Computed values

fluorine-terminated bixbyite-type Y2O3(111) with a F surface density of 3.1 nm⁻², ligand transfer F* + AlCl(CH3)2 → CH3* + AlFCl(CH3), which hands CH3 to a top Y atom (originally bonded to 3 O and 3 F), periodic surface cell, 1.94 nm² in area; rev-vdW-DF2//r2SCAN+rVV10 (remark: not checked against measurements; the ligand ends on another atom); ΔE_rxn (separated reactants → separated products) 0.92 eV
the reaction Hf(NH2)CpCl* → Hf(NH2)Cl* + (Cp)* on Hf/N-terminated HfN(100); optB88-vdW//rev-vdW-DF2 (remark: this method puts whole depositions too far uphill); reaction energy with each species adsorbed separately 0.31 eV